formula, space group, theory, result
Sr2MgMn2Sb2O2, I4/mmm, r2SCAN, largest site-resolved magnetic moment 4.03 μB; μ_0M_s 0.00 T; energy by which FM order is favored over the best competing order -378 meV per magnetic atom
C15 EuPt2, -, PBE, shear modulus 59 GPa; Young's modulus of elasticity 155 GPa
Ca2UO4, Pbam, r2SCAN+U, theoretical density 6.21 g/cc; signed distance to the hull of all other phases (positive above) 33 meV per atom
AcCl2F, P63/mmc, rev-vdW-DF2, theoretical density 5.12 g/cc; signed distance to the hull of all other phases (positive above) 43 meV per atom